Computed values

With HSE06 on r2SCAN geometries, we obtain for an O atom (bonded to 3 In and 1 Zn; 3.48 Å from the defect) at an O vacancy holding one H (charge -1; as H on metal; the missing O was bonded to 2 In and 1 Zn; nearest metals In at 1.9 Å, Zn at 2.2 Å, In at 2.2 Å, Ga at 3.3 Å and Ga at 3.6 Å) in amorphous InGaZnO4 (remark: such values missed their lab check; a learned potential made the glass; it may ionize in a larger cell; metals trap two of the electrons, and in HSE06 such forms are almost never as stable as charge +1; includes a lasting rearrangement of the glass) a quadrupole coupling C_Q of ¹⁷O of -2.59 MHz.

Calculations on an O atom (bonded to 2 In and 1 Ga; 3.17 Å from the defect) at an O vacancy holding one H (charge +1; as H on metal; the missing O was bonded to 3 In; nearest metals In at 2.0 Å, In at 2.0 Å, In at 2.2 Å, Ga at 3.5 Å and Zn at 3.7 Å) in amorphous In-Ga-Zn oxide (In:Ga:Zn = 3:1:2) with LAK on r2SCAN geometries (remark: such values missed their lab check; a learned potential made the glass) yield a quadrupole coupling C_Q of ¹⁷O of 4.37 MHz.

With HSE06 on r2SCAN geometries, we obtain for an O atom (bonded to 1 Ga and 4 Zn; 3.95 Å from the defect) at an O vacancy holding one H (charge +1; as H on metal; the missing O was bonded to 1 Ga and 3 Zn; nearest metals Zn at 1.8 Å, Zn at 1.9 Å, Zn at 2.3 Å, Ga at 2.8 Å and Zn at 3.3 Å) in non-crystalline In–Ga–Zn oxide with [In]:[Ga]:[Zn] = 1:3:6 (remark: such values missed their lab check; a learned potential made the glass) a quadrupole coupling C_Q of ¹⁷O of -2.86 MHz.

With r2SCAN, we obtain for an O atom (bonded to 1 In and 2 Ga; 2.80 Å from the defect) at interstitial H (charge -1; as H on metal; nearest metals In at 1.8 Å, Ga at 2.3 Å, Ga at 2.7 Å, Zn at 2.8 Å and Zn at 3.0 Å) in non-crystalline In–Ga–Zn oxide with [In]:[Ga]:[Zn] = 4:2:3 (remark: such values missed their lab check; a learned potential made the glass; usually not the lowest form at this charge) a quadrupole coupling C_Q of ¹⁷O of 4.73 MHz and a field-gradient asymmetry η of 0.25.

With HSE06 on r2SCAN geometries, we obtain for an O atom (bonded to 1 In, 1 Ga and 1 Zn; 2.28 Å from the defect) at an O vacancy (charge +2; the missing O was bonded to 3 Ga; nearest metals Ga at 1.9 Å, Ga at 1.9 Å, Ga at 2.4 Å, Zn at 2.7 Å and Zn at 3.1 Å) in amorphous In-Ga-Zn oxide (In:Ga:Zn = 1:3:2) (remark: such values missed their lab check; a learned potential made the glass; the sign means little, as η is near 1) a quadrupole coupling C_Q of ¹⁷O of 5.73 MHz.

Calculations on an O atom (bonded to 2 In and 1 Ga; 2.47 Å from the defect) at an O vacancy (charge +2; the missing O was bonded to 4 In; nearest metals In at 2.1 Å, In at 2.4 Å, In at 2.5 Å, In at 2.6 Å and Zn at 3.7 Å) in non-crystalline In–Ga–Zn oxide with [In]:[Ga]:[Zn] = 5:1:3 with LAK on r2SCAN geometries (remark: such values missed their lab check; a learned potential made the glass) yield a quadrupole coupling C_Q of ¹⁷O of 6.15 MHz.

With r2SCAN, we obtain for an O atom (bonded to 2 In and 2 Zn at 1.96 to 2.23 Å) in indium zinc oxide (amorphous, 1 In per 2 Zn) (quenched sample no. 1, free of defects) (remark: such values missed their lab check; a learned potential made the glass) a quadrupole coupling C_Q of ¹⁷O of -1.79 MHz and a field-gradient asymmetry η of 0.39.

Calculations on an O atom (bonded to 3 Ga; 3.69 Å from the defect) at interstitial H (charge +1; as a hydroxyl; nearest metals Ga at 2.4 Å, Ga at 2.4 Å, Ga at 2.7 Å, Ga at 2.7 Å and Ga at 2.7 Å) in amorphous Ga2O3 with HSE06 on r2SCAN geometries (remark: such values missed their lab check; a learned potential made the glass) yield a quadrupole coupling C_Q of ¹⁷O of 6.04 MHz.